Crystal & Space group & System & Functional & Remark & Result \\
\hline
LaPt(110) surface & Fm$\bar{3}$m & 8.4 Å slab & sX-LDA & - & density of states within about 0.2 eV of the Fermi energy 0.580 states/eV per atom \\
MgY2Cu2 & P4/mbm & (100) surface, 3.8 Å film & r2SCAN+SOC & doubtful & density of states within about 0.2 eV of the Fermi energy 0.748 states/eV per atom \\
Ti$_3$C$_2$N(010) surface & Immm & 6.4 Å slab & DFT-PBEsol & - & density of states within about 0.2 eV of the Fermi energy 0.263 states/eV per atom \\
ScHfNi & Pnma & (001) surface, 11.4 Å film & r2SCAN+rVV10 & - & density of states within about 0.2 eV of the Fermi energy 0.811 states/eV per atom \\
TiWSi(100) surface & Pnma & 10.0 Å slab & DFT-r2SCAN & - & density of states within about 0.2 eV of the Fermi energy 0.650 states/eV per atom \\
MgPtIn & - & slab model of the (110) surface, thickness ~11 Å, Ga replacing the outermost In atoms & TM & - & density of states within about 0.2 eV of the Fermi energy 0.487 states/eV per atom \\
Y$_3$Ir(100) surface & Pnma & 7.2 Å slab & r2SCAN+SOC & - & density of states within about 0.2 eV of the Fermi energy 1.239 states/eV per atom \\
Sc2CoIn & P4/mmm & - & DFT (LDA) & - & density of states within about 0.2 eV of the Fermi energy 0.697 states/eV per atom; ⟨v$_F$⟩ 3.212 10⁵ m/s; spin polarisation near the Fermi level -14.90 %; largest local spin magnetic moment μ$_{spin}$ 0.438 μB \\